Simulation summary

formula  case  theory  remark  result
gaseous ZrCl2(NEt2)  name: dichloro(diethylamido)zirconium  binary-encounter-Bethe (BEB) theory on G0W0 levels//ωB97X-D3(BJ)  not checked against measurements  total electron-impact ionization cross section at 8 eV 0.171 Å²; total electron-impact ionization cross section at 10 eV 0.605 Å²; total electron-impact ionization cross section at 12 eV 1.39 Å²; total electron-impact ionization cross section at 15 eV 4.56 Å²; total electron-impact ionization cross section at 20 eV 10.5 Å²; total electron-impact ionization cross section at 30 eV 18.5 Å²
reaction Ru(dmbd)* → Ru(CH3C(CH)C(CH2)CH3)* + H* on Ru/Si-terminated CsCl-type RuSi(110) precovered with 14.4 Si per nm²  0.97 nm² cell, dmbd: 2,3-dimethylbutadiene  r2SCAN+rVV10//rev-vdW-DF2  the same calculation in rev-vdW-DF2 missed its lab check on clean surfaces' barriers; the surface itself rearranges; an adsorbed state may be short-lived; the barrier may be too high, as the path starts above the reactants' lowest state; the layer rearranges into a higher form than its reference, and a lower one may exist; the barrier may be too low, as DFT didn't follow the whole path  reverse activation barrier from the separately adsorbed products 1.39 eV
the gas-phase ligand exchange AlH2Cl + SiH4 → AlH3 + SiH3Cl  -  transition-state theory with Eckart tunneling on CCSD(T)//ωB97X-D3(BJ)  not checked against measurements  log10 of the rate constant in cm³ molecule⁻¹ s⁻¹ (100 °C, high-pressure limit) -24.8; log10 of the rate constant in cm³ molecule⁻¹ s⁻¹ (200 °C, high-pressure limit) -22.2; log10 of the rate constant in cm³ molecule⁻¹ s⁻¹ (300 °C, high-pressure limit) -20.5; log10 of the rate constant in cm³ molecule⁻¹ s⁻¹ (400 °C, high-pressure limit) -19.2
Si3H8* → SiH3SiHSiH3* + H* on Si-terminated TaSi2(10-12) with 11.8 Si/nm² preadsorbed  1.53 nm² surface supercell  optB88-vdW//rev-vdW-DF2  the same calculation in rev-vdW-DF2 missed its lab check on clean surfaces' barriers  activation barrier from the adsorbed reactant 0.59 eV; reverse activation barrier from the separately adsorbed products 1.75 eV; energy of the transition state relative to the gas-phase reactant -0.18 eV
Ca and Hf co-doped wurtzite AlN (8.33% and 8.33% of cation sites, respectively)  Al40Ca4Hf4N48 SQS (one configuration), (0001) film strained biaxially by 0%, homogeneous +P to -P or reverse switching through the layered hexagonal structure  PBEsol  the same calculation in r2SCAN+rVV10 missed its lab check; real films switch at far lower fields  intrinsic coercive field from the path's steepest slope (forward) 28.5 MV/cm; intrinsic coercive field from the path's steepest slope (backward) 26.9 MV/cm
diamond (C)  Sn-vacancy complex (SnC–VC), overall spin moment 1 μB when the defect charge is -1, 0 μB when it is -2  HSE06  such values missed their lab check  relaxation energy (charge -1, from the geometry of charge -2) 0.04 eV; Huang Rhys factor (charge -1, from the geometry of charge -2) 0.40; effective phonon energy (charge -1, along the -1/-2 configuration coordinate) 98 meV; relaxation energy (charge -2, from the geometry of charge -1) 0.04 eV; Huang Rhys factor (charge -2, from the geometry of charge -1) 0.40; effective phonon energy (charge -2, along the -1/-2 configuration coordinate) 99 meV
β-ZrF4(100) surface  reaction Zr(tfac)4* → Zr vacancy + Zr(tfac)4(g) (tfac = trifluoroacetylacetonate) at a top Zr atom (originally bonded to 6 F), surface unit cell of 1.54 nm²  r2SCAN+rVV10  not checked against measurements; a state may be metastable; crowded by its periodic images  desorption energy of the etch product 3.22 eV
free-standing (111) slab of polar orthorhombic (Pca21) Hf0.5Zr0.5O2 with 6 cation layers  P along c, Hf and Zr in alternate planes, 1×2 periodicity, 2 OH⁻ on the positive polar surface and 2 H⁺ on the negative polar surface, doping 2 La_Hf and 1 V_O per 91 Å², dopant sites in the top cation layer of the negative polar surface  LDA on r2SCAN+rVV10 geometries  not checked against measurements; includes a lasting rearrangement of the host  solution energy (taking up hexagonal La2O3 and giving off monoclinic HfO2) -1.139 eV per La